According to vdW-DF3-opt1, a (010) film of MgHgS2 (about 9 Å thick (on the ordered crystal's own axes)) has an ionization potential of 5.93 eV.
At the HISS level, the MgSnN₂(100) surface [Pna2₁] (11.8-Å-thick slab) shows an ionization potential of 5.68 eV.
According to PBEsol, the GeS₂(010) surface [Fdd2] (9.4-Å-thick slab) has an ionization potential of 6.25 eV.
At the HSEsol level, the Cd₃Hg₂S₃Se₂(100) surface [C2] (18.8-Å-thick slab) shows an ionization potential of 6.49 eV.
At the HSE12s level, a two-dimensional (2D) nanosheet of 4H-CdBr₂ (thickness of 4 layers) shows an ionization potential of 8.21 eV.
According to HSE06, the neutral Y vacancy in a sheet of YHSe₂ (simulation box of 32 atoms) (remark: doubtful) has an ionization potential of 5.24 eV.
According to MS-B86bl, the Ca₃CrN₃(001) surface [Cmcm] (12.5-Å-thick slab) has an ionization potential of 2.89 eV.
At the PBEsol level, the MgTl₂SiSe₄(100) surface [I-42m] (4.0-Å-thick slab) shows an ionization potential of 5.67 eV.
According to rVV10, a two-dimensional (2D) nanosheet of Co₂TeO₃Cl₂ [P2₁/m] (1-layer) has an ionization potential of 6.41 eV.
At the r2SCAN+D3(BJ) level, a two-dimensional (2D) nanosheet of TiSn₄S₉Se [Cm] (1-layer) shows an ionization potential of 6.41 eV.
According to LDA, the Ag₂TeI₄(100) surface [I4/m] (12.0-Å-thick slab) has an ionization potential of 6.01 eV.
According to PBEsol, the Tl₂SeBr₆(101) surface [I4/m] (17.7-Å-thick slab) has an ionization potential of 6.45 eV.
At the TASK level, the (001) face of tolovkite (IrSbS) (6.0-Å-thick slab) shows an ionization potential of 4.89 eV.
According to HISS, a sheet of MoSeTe [Imm2] (2 layers) has an ionization potential of 5.47 eV.
According to GAM, the Ag₃GeS₄(110) surface [Pmn2₁] (10.2-Å-thick slab) has an ionization potential of 5.85 eV.
According to TM, the (001) surface of YS2 [P21/c] (3.9 Å film) has an ionization potential of 6.32 eV.